Computed values

diffusion Monte Carlo on cohesion (with LDA's fixed nodes, against r²SCAN) gives RbCaPO4 (P21/m) a correction by diffusion Monte Carlo to the cohesive energy of -0.02 eV per atom.